DFT results

oxygen vacancy with 2 incorporated hydrogen atoms near the interface of amorphous ZrO2 on amorphous Al2O3, within non-crystalline Al2O3, 0.1 Å from interface no. 1 by HISS (remark: one site in one model; the passivant doesn't stay bonded at the defect; the defect moves or rebonds away from this site; a nearby site is lower; a lower state of another sort isn't counted; its depth differs with its charge; the same calculation in HSE06 missed its lab check) -> defect level (+4/+2) above EV of a-ZrO2 3.94 eV